Simulation summary

| compound | case | theory | remark | gas-phase electronic energy component of the Gibbs free energy of activation at 25 °C [kJ mol⁻¹] | ΔΔG‡_solv (continuum model, 25 °C) [kJ mol⁻¹] | vibrational zero-point term in the activation Gibbs energy at T = 25 °C [kJ mol⁻¹] | thermal correction to ΔH‡ at 25 °C (ZPE not included) [kJ mol⁻¹] | −TΔS‡ at 25 °C [kJ mol⁻¹] |
|---|---|---|---|---|---|---|---|---|
| breaking by water, helped by NH3, of the Si-Si bond of an edge SiF2-Si on a ten-atom silicon cage capped with H (a (100)-face cluster model of silicon), in aqueous solution | associative attack at 1 molar etchant, with 3 more water molecules included explicitly | ωB97M-V/SMD//B3LYP-D4 | this method missed its lab check | -57.4 | 17.1 | 10.3 | -1.0 | 60.1 |